We ran r²SCAN on rhombohedral Li2ZnMo2N4 in R3m and found that its net magnetic moment μ is 0.00 Bohr magnetons per atom.
We ran r2SCAN with independent particles and r2SCAN's gap, at long wavelengths on Cs2SbF7 in Fm-3m (gap: own, wavelength: 589, thickness: 500) and found that its zero-frequency IPA refractive index n(0) is 1.64 and its long-wavelength birefringence in the independent-particle approximation is 0.000.